DFT results

Formula, System, Theory, Remark, Mean electronic dielectric constant
Mg/Nb co-doped tetragonal HfO₂ (P42/nmc) with 3.12% Mg and 6.25% Nb on the cation sites, "zero stress, one Hf₂₉Nb₂MgO₆₄ special quasirandom structure (SQS)", r2SCAN meta-GGA, "not checked against measurements; the tetragonal cell is distorted, and is tetragonal only on average; the cell is held, and may deform if free", 4.72
"monoclinic HfO₂ (P21/c) alloyed with Ba and W at 6.25% and 6.25% of the metal sites, respectively", "zero stress, one Hf₂₈Ba₂W₂O₆₄ special quasirandom structure (SQS)", DFT (PBEsol), not checked against measurements, 5.06
P21/c-phase ZrO₂ with 6.25% of the cation sites taken by Sc and 3.12% of the anion sites taken by Cl, "zero stress, one Zr₃₀Sc₂O₆₂Cl₂ special quasirandom structure (SQS)", r2SCAN+rVV10, not checked against measurements, 4.96
Ba/Mo co-doped tetragonal ZrO₂ (P42/nmc) with 3.12% Ba and 3.12% Mo on the cation sites, "zero stress, one Zr₃₀BaMoO₆₄ special quasirandom structure (SQS)", HSE06 hybrid DFT, not checked against measurements, 4.72
monoclinic (P21/c) HfO2 with Ba on 6.25% of the cation sites and Ta on 12.5% of the cation sites, "stress-free, one quasi-random Hf26Ta4Ba2O64 cell", r2SCAN meta-GGA, not checked against measurements, 4.59
P21/c-phase ZrO₂ with 6.25% of the cation sites taken by V and 3.12% of the anion sites taken by N, "zero stress, one Zr₃₀V₂O₆₂N₂ special quasirandom structure (SQS)", HSE06 hybrid DFT, not checked against measurements, 4.64
cation-codoped polar orthorhombic HfO₂ containing Y (6.25% of cation sites) and W (3.12% of cation sites), "zero stress, one Hf₂₉Y₂WO₆₄ special quasirandom structure (SQS)", HSE06 hybrid DFT, not checked against measurements, 4.44
"monoclinic ZrO₂ (P21/c) alloyed with Zn and Mo at 6.25% and 6.25% of the metal sites, respectively", "zero stress, one Zr₂₈Zn₂Mo₂O₆₄ special quasirandom structure (SQS)", r2SCAN+rVV10, not checked against measurements, 5.13